Computed values

## C<sub>11</sub>H<sub>21</sub>AuCl<sub>4</sub>N<sub>2</sub> (space group Cmc2<sub>1</sub>)
r2SCAN+rVV10 shifted to the HSE06 gap results
calculated onset above band gap: 0.22 eV
onset of direct absorption at 10 per μm: 2.92 eV
direct absorption at 589 nm: 0.00 per μm
efficiency of an ideal solar cell 0.5 μm thick by direct absorption: 8.1 %